A neutral Sn vacancy in Si3Ge2Sn in I-4m2 (30-atom cell) was studied in HSE06, where its calculated gap between filled and empty levels equals 0.128 eV.

Within SevenNet-0 (machine-learned potential), substitutional Pd on the Si site (9-fold site) in pentaniobium trisilicide in Fmmm (1 in every 12 substituted) is found to have a substitution energy of 1.73 eV.

In the lab, bulk MgCl2 (R-3m) shows a band gap of 9.2 eV. Within HSE06+D3, a 2D sheet of chloromagnesite (magnesium chloride) (1L) is found to have a calculated band gap of 7.50 eV.

A neutral missing La atom in La₂Ni₄AuSb₃ in P4̄m2 (30-atom supercell) was studied in vdW-DF2, where its density of states within about 0.4 eV of the Fermi level equals 0.640 states/eV per atom.

Substitutional Ti on the Fe site in magnesium ferrite in P2/m (1 in every 8 substituted) was studied in PBEsol, where its substitution energy equals -4.43 eV.

Substitutional Pt on the Pd site in B2 PdAl in Pm3̄m (1 in every 16 substituted) was studied in HSE06, where its substitution energy equals -0.22 eV.

Within HSE06, the (1 1 0) facet of GaGe₂Sb in I4̄2d (4.2 Å thick film) is found to have an ionization energy of 4.92 eV.

Within PBEsol, the (1 0 0) facet of Sr₅N₂S₂ in C2/m (11.3 Å thick film) is found to have an electron affinity of 2.19 eV.

Within PET-OMAD-S (machine-learned potential), Sr8Cd2In2Sn3Si in Fmm2 is found to have a formation energy of -0.51 eV per atom.

The (0 0 1) facet of Cu₄MnSe₄ in I4̄2m (22.2 Å thick film) was studied in PBEsol, where its surface energy equals 0.68 J/m².

Substitutional Cl on the F site in BaMgBiF in P4/nmm (1 in every 8 substituted) was studied in r2SCAN, where its lattice constant a equals 4.699 Å, its lattice constant c equals 10.03 Å, its mean distance from the doped site to its 4 nearest neighbours equals 2.945 Å and its change in volume per atom equals 2.790 %.

Ti4TaAl2C3 in R3m was studied in r²SCAN+D3(BJ)-ATM+SOC, where its density of states within about 0.4 eV of the Fermi level equals 0.323 states/eV per atom.

Within HSE12s, the (1 0 0) facet of Co₃Ni in Pmmn (4.0 Å thick film) (remark: doubtful: it includes the strain energy of another functional's geometry) is found to have a surface energy of 1.10 J/m².

Within r²SCAN+rVV10, Ti₅RuAlC₃ in R3m is found to have a density of states within about 0.4 eV of the Fermi level of 0.440 states/eV per atom.

Within HSE06, substitutional Se on the S site (site 2 of 2) in Sc₃InS₆ in R3 (1 in every 24 substituted) is found to have a substitution energy of 0.36 eV.

K2CeCuAgS4 in Cm was studied in PET-OMat-S (machine-learned potential), where its formation energy equals -1.16 eV per atom.

Within r²SCAN+rVV10, Co3Si in P63/mmc is found to have a density of states within about 0.4 eV of the Fermi level of 1.043 states/eV per atom.

SrFe2NAs in Cmcm was studied in PET-OMat-S (machine-learned potential), where its bulk modulus equals 99 GPa.

Within HSE06, substitutional Ag on the Pd site in CaPd₂Zn₂ in P4/mbm (1 in every 12 substituted) is found to have a substitution energy of 1.47 eV.

Within r2SCAN, substitutional Hg on the Al site in Ba₂Al in I4/mmm (1 in every 9 substituted) is found to have a density of states within about 0.4 eV of the Fermi level of 0.837 states/eV per atom.

Substitutional Re on the W site (next to 1 S and 5 Se) in TaW₃S₃Se₅ in P1 (1 in every 6 substituted) was studied in MS-B86bl (remark: doubtful: it includes the strain energy of another functional's geometry), where its substitution energy equals 1.08 eV.

β-sodium borohydride in P4₂/nmc was studied in HSE06, where its volume equals 9.1 Å³ per atom.

VMnCoSi in F-43m was studied in LDA+SOC, where its density of states within about 0.2 eV of the Fermi level equals 1.052 states/eV per atom, its largest spin moment on one atom equals 0.513 μB and its largest orbital moment on one atom, in size equals 0.008 μB.

Within optB86b-vdW, the (1 0 0) facet of Ga₂Al₃As₃Sb₂ in Imm2 (8.3 Å thick film) is found to have an electron affinity of 4.20 eV.

The (1 0 0) facet of CoCu₄Al₅ in C2/m (15.0 Å thick film) was studied in PBEsol, where its calculated band gap equals 0.00 eV.

Within r2SCAN, substitutional O on the F site in MgTl₂MnF₆ in Fm3̄m (1 in every 18 substituted) is found to have a net spin moment of the cell of 14 μB and a largest spin moment on one atom of 4.441 μB.

As substituting for S in Ba3SSe2 in C2/c (1 in 6) was studied in r²SCAN+rVV10, where its net spin moment of the cell equals 1 μB and its largest spin moment on one atom equals 0.663 μB.

Within optB88-vdW, V substituting for Ta (17-fold site) in Ta5Si3N in P63/mcm (10% V) is found to have a density of states within about 0.4 eV of the Fermi level of 0.425 states/eV per atom.

RbLiZnO2 in C2/m was studied in PBEsol, where its bulk modulus equals 61 GPa.

Within r2SCAN, ScMnFeCoC in Pmmm (remark: doubtful) is found to have a volume of 11.6 Å³ per atom.

A neutral Te vacancy (site 1 of 3) in Hg6SSe2Te3 in P1 (36-atom cell, from the pure elements) was studied in HSE06 (remark: doubtful: it includes the strain energy of another functional's geometry), where its formation energy equals 1.46 eV.

Neutral interstitial H in Mg₄AlSn in P4/mmm (24-atom supercell) was studied in r2SCAN, where its largest shift of a host atom equals 0.145 Å.